[transition-state theory on HSE06-D3(BJ)//r²SCAN+rVV10] α-quartz SiO2(10-10) with 7.6 vicinal silanols per nm², etch step (*O)2SiF2 + HF(g) + H2O(g) → (*O)SiF3 + *OH + H2O(g) (HF breaking the Si-O back bond, with H2O as the proton's relay; once the site has reacted with 1 HF), 1.31 nm² cell (remark: r2SCAN+rVV10 missed its lab check on barriers; a lower path may exist): log10 of the rate constant of crossing the barrier in s⁻¹ (from the adsorbed state, 25 °C) = -11.1, log10 of the rate constant of crossing the barrier in s⁻¹ (from the adsorbed state, 250 °C) = -1.8, log10 of the rate constant of crossing the barrier in s⁻¹ (from the adsorbed state, 600 °C) = 3.2
[transition-state theory on RPBE//r²SCAN+rVV10] fluorinated alpha-Al2O3(0001), 10.2 F/nm², ligand transfer F* + AlCl2(CH3) → Cl* + AlFCl(CH3), which hands Cl to a top Al atom (originally bonded to 2 O and 2 F), surface area of 1.37 nm² per cell (remark: r2SCAN+rVV10 missed its lab check on barriers; a higher saddle may lie on the way; a lower path may exist; the starting site has a lower form): log10 of the rate constant of crossing the barrier in s⁻¹ (from the adsorbed state, 150 °C) = 4.3, log10 of the rate constant of crossing the barrier in s⁻¹ (from the adsorbed state, 250 °C) = 5.9, log10 of the rate constant of crossing the barrier in s⁻¹ (from the adsorbed state, 350 °C) = 7.0
[transition-state theory on r²SCAN+rVV10] hydrogen-terminated Si(001)-2×1 surface, reaction GeH3SiH3(g) + H* → SiH3* + GeH4(g) (exchange with a surface group; the molecule's Si atom gives one of its own H atoms to the leaving group, and takes the surface's) at a surface Si atom, in-plane supercell area of 2.36 nm² (remark: not checked against measurements; a lower path may exist): log10 of the rate constant of crossing the barrier in s⁻¹ (from the adsorbed state, 800 °C) = 3.7, log10 of the rate constant of crossing the barrier in s⁻¹ (from the adsorbed state, 1000 °C) = 5.2
[transition-state theory on RPBE//r²SCAN+rVV10] otherwise clean GaN(10-10), strained by −1.5% in its plane, reaction CH3* + H* → CH4(g) (recombinative desorption) at two bonded surface atoms (Ga-CH3 and N-H), 1.28 nm² cell (remark: r2SCAN+rVV10 missed its lab check on barriers): log10 of the rate constant of crossing the barrier in s⁻¹ (700 °C) = 1.5, log10 of the rate constant of crossing the barrier in s⁻¹ (900 °C) = 3.5, log10 of the rate constant of crossing the barrier in s⁻¹ (1100 °C) = 4.9
[transition-state theory on HSE06-D3(BJ)//r²SCAN+rVV10] otherwise H-passivated Ge(001)-2×1 surface, reaction PHC(CH3)3* → PH2* + CH2C(CH3)2(g) (β-hydride elimination; the group's β H atom goes to the P atom that bore the alkyl) at the two atoms of one dimer (Ge-PHC(CH3)3 and Ge-H), A = 2.56 nm² per surface cell (remark: not checked against measurements; a lower path may exist; its electronic state is in doubt): log10 of the rate constant of crossing the barrier in s⁻¹ (300 °C) = -8.4, log10 of the rate constant of crossing the barrier in s⁻¹ (400 °C) = -4.9, log10 of the rate constant of crossing the barrier in s⁻¹ (500 °C) = -2.3
[transition-state theory on HSE06-D3(BJ)//r²SCAN+rVV10] hydroxylated hexagonal La2O3(0001) surface with 10.0 OH/nm², reaction O-TiCl3* + H2O → O-TiCl2(OH)* + HCl (co-reactant's ligand exchange; following O-H* + TiCl4 → O-TiCl3* + HCl; the grafted Ti is bonded to one O and two OH of the surface), A = 1.20 nm² per surface cell (remark: r2SCAN+rVV10 missed its lab check on barriers; the barrier may be largely the molecule's release from another site; the products lie above the transition state): log10 of the rate constant of crossing the barrier in s⁻¹ (from the adsorbed state, 400 °C) = 6.9
[transition-state theory on rev-vdW-DF2//r²SCAN+rVV10] β-Si3N4(0001) (NH2: 6.0/nm², NH: 6.0/nm²), reaction N-GaEt2* + N2H4 → N-GaEt(NHNH2)* + C2H6 (co-reactant's ligand exchange; following N-H* + GaEt3 → N-GaEt2* + C2H6; the grafted Ga is bonded to one N and one NH2 of the surface), in-plane supercell area of 1.50 nm² (remark: r2SCAN+rVV10 missed its lab check on barriers): log10 of the rate constant of crossing the barrier in s⁻¹ (from the adsorbed state, 100 °C) = -7.4, log10 of the rate constant of crossing the barrier in s⁻¹ (from the adsorbed state, 200 °C) = -3.0, log10 of the rate constant of crossing the barrier in s⁻¹ (from the adsorbed state, 300 °C) = -0.1, log10 of the rate constant of crossing the barrier in s⁻¹ (from the adsorbed state, 400 °C) = 1.9
[transition-state theory on rev-vdW-DF2//r²SCAN+rVV10] otherwise H-terminated Si(110), reaction Ga(CH3)2* + H* → GaCH3* + CH4(g) (elimination from an adsorbed fragment; the group's CH3 leaves with the other site's H) at two bonded surface atoms (Ge-Ga(CH3)2 and Ge-H), in-plane supercell area of 1.25 nm² (remark: not checked against measurements): log10 of the rate constant of crossing the barrier in s⁻¹ (400 °C) = 0.7, log10 of the rate constant of crossing the barrier in s⁻¹ (600 °C) = 3.5, log10 of the rate constant of crossing the barrier in s⁻¹ (800 °C) = 5.3, log10 of the rate constant of crossing the barrier in s⁻¹ (1000 °C) = 6.5